First-principles data

ordered In0.25Ga0.75As0.75P0.25 (Pm, monoclinic)
functional: DFT (PBEsol)
remark: without LO-TO splitting
highest phonon wavenumber at q = 0 (without LO–TO splitting): 355 cm-1

AlAsO4 (I-4), +2% biaxial strain in the (001) plane
functional: r2SCAN meta-GGA
strain energy per atom: 0.859 meV atom⁻¹
average in-plane normal stress (+ tensile, − compressive): 0.667 GPa

Ca2AuCu (P4/mmm, tetragonal)
functional: r2SCAN meta-GGA
bulk resistivity × MFP, basal plane: 9.186 10⁻¹⁶ Ω m²
ρ_0 × λ (∥ c): 9.233 10⁻¹⁶ Ω m²

SnSi3 (P3m1), -1% uniaxial strain along [0001]
functional: GW (G0W0@r²SCAN)
theoretical minimum direct band gap: 0.689 eV

Mg2PdH4 (I4/mmm, tetragonal)
functional: PET-MAD-S 1.6 (machine-learned potential)
elastic modulus C44: 41.93 GPa
VRH Poisson's ratio: 0.230
isotropic aggregate V_P: 5.677 km s⁻¹
polycrystalline transverse sound velocity: 3.362 km s⁻¹
Debye temperature from elastic constants: 532.1 K

NbPtIr4 (F-43m, cubic)
functional: HSE06 hybrid DFT
bulk modulus K: 313 GPa

LuAlCO (R-3m, rhombohedral)
functional: DFT-LDA
electron band mass: 0.35 m_0

ordered ScTe0.5S0.5 (R-3m, rhombohedral)
functional: optB88-vdW
average volume per atom: 21.3 Å³ per atom

SrSn4Se2S3 (Immm, orthorhombic)
functional: vdW-DF2
average volume per atom: 29.5 Å³ per atom

LiAgF2 (P6_3/mmc, hexagonal)
functional: HSE06 hybrid DFT
formation energy per atom: -2.05 eV atom⁻¹

ordered HfPtSe3.5Te0.5 (P3m1, trigonal)
functional: r²SCAN+rVV10
lowest optical phonon frequency at Γ (imaginary shown as negative): 16.02 cm-1

PdCu2Sn2 (P-6m2, hexagonal)
functional: PET-OMat-S (machine-learned potential)
elastic modulus C44: 21.89 GPa
VRH Poisson's ratio: 0.367
isotropic aggregate V_P: 3.989 km s⁻¹
polycrystalline transverse sound velocity: 1.828 km s⁻¹
Debye temperature from elastic constants: 231.6 K

TlAlMo2O8 (thallium aluminum molybdate) (P-3m1, trigonal), on the lattice of CsAlMo2O8
functional: HSE06 hybrid DFT
mean nearest-neighbour (NN) spacing: 1.888 Å
mean Tl-site bond distance (CN = 12): 3.369 Å

K2TlPO4 (Imm2, orthorhombic)
functional: r2SCAN meta-GGA
lowest optical phonon frequency at Γ (imaginary shown as negative): 45.48 cm-1
ε_∞ (isotropic average): 3.023
static refractive index n(0) averaged over directions: 1.739

V3Ru (Immm, orthorhombic)
functional: MS-PBEl
average volume per atom: 13.2 Å³ per atom

Ca2CoPt3 (R-3m, rhombohedral)
functional: DFT (PBEsol)
remark: not the ground state; without LO-TO splitting
highest phonon wavenumber at q = 0 (without LO–TO splitting): 245 cm-1